| compound | symmetry | functional | remark | E_form [eV/atom] | experimental value |
|---|---|---|---|---|---|
| ScSiGe | Cmcm, no. 63 | HSE06 | doubtful: it includes the strain energy of another functional's geometry | -0.43 | - |
| Li2HgGeS3Se | Cm, no. 8 | AM05 | - | -0.73 | - |
| TaMo | C2/m, no. 12 | LDA | doubtful: it includes the strain energy of another functional's geometry | -0.14 | - |
| In2Sc3GaN6 | Pm | MACE-MPA-0+D3(BJ) (machine-learned potential) | - | -1.01 | - |
| SiP | C2/m, no. 12 | r2SCAN+D3(BJ) | - | -0.17 | SiP (Cmc21): formation enthalpy -61.9 kJ/mol (298 K) |
| Gd3Al2Ge2 | Cmcm, no. 63 | PBE+U | - | -0.55 | - |
| Nb2Sn | I4/mmm, no. 139 | RPA@r2SCAN | - | -0.25 | - |
| Ca3Zn2CdS3Se3 | Cm, no. 8 | r2SCAN | - | -1.45 | - |